At the LDA level, bilayer GaSe (parallel orientation) at sliding coordinate 0.5 (0 = AbbA BccB, 1 = AbbA CaaC) (at 4 GPa vertical pressure, sites listed from the bottom up, capitals for anions) (remark: not checked against measurements) shows a relative energy (enthalpy) with respect to AbbA BccB stacking of 52.00 meV per unit cell and a perpendicular distance between facing atomic planes of neighbouring layers of 2.796 angstrom.
According to HSE06-D3(BJ) on r²SCAN+rVV10 geometries, two parallel GaS layers in AbbA AbbA registry (at 8 GPa vertical pressure, sites listed from the bottom up, capitals for anions) (remark: not checked against measurements; sensitive to the layer spacing, which this method didn't relax) has a relative energy (enthalpy) with respect to AbbA BccB stacking of 420.69 meV per unit cell.